- Tl(0001) contact to WS$_2$ monolayer: r2SCAN+rVV10 with HSE06 band edges (remark: this method failed a lab check: a barrier's change between two contacts, against spectra) E$_c$ − E$_F$ at the interface 0.283 eV, E$_F$ − E$_v$ at the interface 1.78 eV
- NdTe(100) [Fm$\bar{3}$m]/BeO(10$\bar{1}$0) [P6$_3$mc]: r2SCAN+rVV10 with HSE06 band edges (remark: this method failed a lab check: a barrier's change between two metals on one substrate; 4f levels left out) E$_c$ − E$_F$ at the interface 3.76 eV, E$_F$ − E$_v$ at the interface 5.83 eV
- Nb$_3$Se$_4$(10$\bar{1}$0) [P6$_3$/m] on YPt$_3$(110) [Pm$\bar{3}$m]: r2SCAN+rVV10 work of separation W$_{sep}$ 2.34 J/m2, shortest distance across the interface 2.37 Å, contact potential difference -1.22 eV
- P63/mmc La(0001) on P-3m1 SrZn2As2(0001): r2SCAN+rVV10 with HSE06 band edges (remark: this method failed a lab check: a barrier's change between two metals on one substrate) E$_c$ − E$_F$ at the interface 0.500 eV, E$_F$ − E$_v$ at the interface 0.588 eV
- Ag(100) [Fm$\bar{3}$m] on La$_2$O$_2$S(0001) [P$\bar{3}$m1]: r2SCAN+rVV10 (remark: this method failed a lab check: work of separation) work of separation W$_{sep}$ 0.754 J/m2
- ScN(100) [Fm$\bar{3}$m] on Na$_2$PtO$_2$(010) [Immm]: r2SCAN+rVV10 work of separation W$_{sep}$ 1.49 J/m2, shortest distance across the interface 2.31 Å, interfacial dipole energy 0.531 eV
- hexagonal InGaO$_3$: HSE06 smallest HSE06 direct gap between the first and second conduction bands near the band edge (up to 5 eV) 1.89 eV
- P-3m1 Sc2C(0001) on Fm-3m TiN(100), fit 2: r2SCAN+rVV10 work of separation W$_{sep}$ 2.37 J/m2, shortest distance across the interface 2.25 Å, contact potential difference 1.26 eV
- TiAlN$_2$(001) [P4/mmm] [rock salt (100)] on MoTe$_2$(001) [P2$_1$/m]: r2SCAN+rVV10 work of separation W$_{sep}$ 1.07 J/m2, shortest distance across the interface 2.78 Å, contact potential difference -3.06 eV
- K on CdTe(001): r2SCAN interface energy -1.96 J/m2
- NaTmS$_2$(0001) [R$\bar{3}$m] on MoSe$_2$(0001) [P6$_3$/mmc]: r2SCAN+rVV10 work of separation W$_{sep}$ 0.294 J/m2, shortest distance across the interface 2.84 Å, interfacial dipole energy -1.23 eV
- Ba$_2$HfS$_4$(110) [I4/mmm]/Ag$_3$AsSe$_3$(11$\bar{2}$0) [R3c]: r2SCAN+rVV10 with HSE06 band edges valence-band edge of Ba$_2$HfS$_4$ above that of Ag$_3$AsSe$_3$ -1.19 eV, conduction-band edge of Ba$_2$HfS$_4$ above that of Ag$_3$AsSe$_3$ -0.914 eV